Q: What does HSE06 give for Be2AlSbO6 (space group C2)?
A: The theoretical band gap is 5.22 eV.

Q: What does HSE06+D3 give for Rb3Fe2Cl9 (space group P6_3mc)?
A: The theoretical band gap is 3.02 eV.